Calculations on Sc4Zr5W2C8 in C2/m with DFT (r2SCAN) (remark: the magnetic order is undecided) yield a total magnetic moment per atom of 0.0 μB per atom.